{"formula": "trigonal CaVZnF₆", "sg": "P312", "case": "(0001) biaxial strain, ε = +3.6%", "xc": "HSE06", "magnetization M [μ_B/atom]": 0.33}